Task: estimate the r²SCAN+rVV10 result for the etch step (*O)3SiF + FNO(g) → (*O)2SiF2 + *ONO (FNO breaking the Si-O back bond) on hydroxylated low-cristobalite SiO2(101) with 4.9 non-geminal silanols per nm² (1.63 nm² slab cell) (remark: this method missed its lab check on barriers; a lower path may exist).
Answer: intrinsic activation energy (relative to the adsorbed reactant) 0.79 eV, transition-state energy relative to the separated reactants 0.28 eV, Ea,rev 0.11 eV and overall energy barrier (largest energy rise from any state to any later state) 0.79 eV